formula  system  theory  remark  result
non-crystalline InGaZnO$_4$ formed by cooling at 3 kelvin per picosecond  In atom (bonded to 5 O; 3.79 Å from the defect) at interstitial H (charge -1; as H on metal; nearest metals Zn at 1.6 Å, Ga at 1.7 Å, Zn at 3.0 Å, Ga at 3.2 Å and In at 3.3 Å)  r2SCAN  such values missed their lab check, which had only other elements; a learned potential made the glass; usually not the lowest form at this charge  ¹¹⁵In quadrupolar coupling constant C_Q 190 MHz; EFG asymmetry parameter η 0.62
amorphous In-Ga-O with In:Ga = 3:1  In atom (bonded to 6 O; 3.87 Å from the defect) at an O vacancy holding two H (charge 0; as two H on metals; the missing O was bonded to 3 In and 1 Ga; nearest metals Ga at 2.1 Å, In at 2.2 Å, In at 2.2 Å, In at 2.3 Å and In at 3.6 Å)  HSE06 on r²SCAN geometries  such values missed their lab check, which had only other elements; a learned potential made the glass  ¹¹⁵In quadrupolar coupling constant C_Q 93 MHz
amorphous In-Ga-Zn oxide (In:Ga:Zn = 10:1:1)  In atom (bonded to 6 O at 2.10 to 2.37 Å), defect-free, quenched sample 6  LAK on r²SCAN geometries  such values missed their lab check, which had only other elements; a learned potential made the glass  ¹¹⁵In quadrupolar coupling constant C_Q -183 MHz
amorphous In-Zn-O with In:Zn = 5:1  In atom (bonded to 6 O; 2.44 Å from the defect) at an O vacancy holding one H (charge +1; as H on metal; the missing O was bonded to 4 In; nearest metals In at 2.0 Å, In at 2.4 Å, In at 2.4 Å, In at 2.9 Å and In at 3.4 Å)  HSE06 on r²SCAN geometries  such values missed their lab check, which had only other elements; a learned potential made the glass  ¹¹⁵In quadrupolar coupling constant C_Q 184 MHz
amorphous In-Ga oxide (In:Ga = 2:1)  In atom (bonded to 6 O at 2.11 to 2.28 Å), defect-free, quenched sample 7  LAK on r²SCAN geometries  such values missed their lab check, which had only other elements; a learned potential made the glass; the sign means little, as η is near 1  ¹¹⁵In quadrupolar coupling constant C_Q -140 MHz
amorphous In-Ga-Zn oxide (In:Ga:Zn = 3:1:1)  In atom (with a share of the trapped electrons; neighbours O at 2.09, 2.10 and 2.11 Å; nearest metal In at 2.74 Å; 1.82 Å from the defect) at an O vacancy (charge 0; the missing O was bonded to 3 In and 1 Zn; nearest metals In at 1.8 Å, In at 2.1 Å, Zn at 2.4 Å, In at 2.4 Å and Ga at 2.9 Å)  LAK on r²SCAN geometries  such values missed their lab check, which had only other elements; a learned potential made the glass  ¹¹⁵In quadrupolar coupling constant C_Q -216 MHz; EFG asymmetry parameter η 0.54
a-InGaZnO (In:Ga:Zn = 1:2:1)  In atom (with a share of the trapped electrons; neighbours O at 2.10, 2.19, 2.25 and 2.30 Å; nearest metal Ga at 2.67 Å; 1.52 Å from the defect) at an O vacancy with one H 3.5 Å away (charge -1; as H on metal; the missing O was bonded to 1 In and 2 Ga; the metals nearest to the vacant site are In at 1.5 Å, Ga at 1.7 Å, In at 2.6 Å, Ga at 2.9 Å and Ga at 3.2 Å)  HSE06 on r²SCAN geometries  such values missed their lab check, which had only other elements; a learned potential made the glass; metals trap two of the electrons, and in HSE06 such forms are almost never as stable as charge +1  ¹¹⁵In quadrupolar coupling constant C_Q -388 MHz; EFG asymmetry parameter η 0.29
amorphous In-Zn-O with In:Zn = 1:1  In atom (with a share of the trapped electrons; neighbours O at 2.12, 2.22, 2.29 and 2.38 Å; nearest metal Zn at 2.84 Å; 1.95 Å from the defect) at an O vacancy with one H 3.6 Å away (charge -1; as H on metal; the missing O was bonded to 1 In and 3 Zn; the metals nearest to the vacant site are In at 2.0 Å, Zn at 2.1 Å, In at 2.4 Å, In at 2.6 Å and Zn at 3.1 Å)  LAK on r²SCAN geometries  such values missed their lab check, which had only other elements; a learned potential made the glass; it may ionize in a larger cell; metals trap two of the electrons, and in HSE06 such forms are almost never as stable as charge +1  ¹¹⁵In quadrupolar coupling constant C_Q -242 MHz; EFG asymmetry parameter η 0.43
a-InGaZnO (In:Ga:Zn = 3:2:1)  In atom (bonded to 5 O at 2.06 to 2.23 Å), melt-quench model no. 7, without defects  LAK on r²SCAN geometries  such values missed their lab check, which had only other elements; a learned potential made the glass  ¹¹⁵In quadrupolar coupling constant C_Q -113 MHz
amorphous In-Ga-Zn oxide (In:Ga:Zn = 2:1:3)  In atom (neighbours O at 2.06, 2.09, 2.21, 2.36 and 2.41 Å; H at 1.86 Å; nearest metal Zn at 3.11 Å; 1.86 Å from the defect) at interstitial H (charge -1; as H on metal; nearest metals In at 1.9 Å, In at 2.5 Å, In at 2.5 Å, Zn at 2.5 Å and Ga at 2.7 Å)  HSE06 on r²SCAN geometries  such values missed their lab check, which had only other elements; a learned potential made the glass; usually not the lowest form at this charge  ¹¹⁵In quadrupolar coupling constant C_Q 356 MHz; EFG asymmetry parameter η 0.51
amorphous In-Ga-Zn oxide (In:Ga:Zn = 2:1:2)  In atom (bonded to 6 O; to 7 O without the defect; 3.72 Å from the defect) at interstitial H (charge +1; as a hydroxyl; nearest metals Zn at 2.5 Å, Zn at 2.6 Å, In at 2.8 Å, In at 2.8 Å and In at 3.2 Å)  r2SCAN  such values missed their lab check, which had only other elements; a learned potential made the glass; includes a lasting rearrangement of the glass; the sign means little, as η is near 1  ¹¹⁵In quadrupolar coupling constant C_Q 225 MHz; EFG asymmetry parameter η 0.94
amorphous In-Zn-O with In:Zn = 2:1  In atom (bonded to 5 O at 2.07 to 2.26 Å), melt-quench model no. 4, without defects  r²SCAN with semicore states  such values missed their lab check, which had only other elements; a learned potential made the glass; the sign means little, as η is near 1  ¹¹⁵In quadrupolar coupling constant C_Q 268 MHz
amorphous In-Ga-O with In:Ga = 1:1  In atom (bonded to 6 O; 3.43 Å from the defect) at interstitial H (charge -1; as a hydroxyl; nearest metals Ga at 2.4 Å, Ga at 2.6 Å, Ga at 2.6 Å, In at 2.7 Å and In at 3.4 Å)  r2SCAN  such values missed their lab check, which had only other elements; a learned potential made the glass; metals trap two of the electrons, and in HSE06 such forms are almost never as stable as charge +1  ¹¹⁵In quadrupolar coupling constant C_Q 128 MHz; EFG asymmetry parameter η 0.88
a-In$_2$O$_3$  In atom (bonded to 5 O and 1 H; to 6 O without the defect; 2.20 Å from the defect) at an O vacancy holding one H (charge +1; as H on metal; the missing O was bonded to 4 In; nearest metals In at 2.0 Å, In at 2.1 Å, In at 2.2 Å, In at 2.9 Å and In at 3.5 Å)  HSE06 on r²SCAN geometries  such values missed their lab check, which had only other elements; a learned potential made the glass  ¹¹⁵In quadrupolar coupling constant C_Q -227 MHz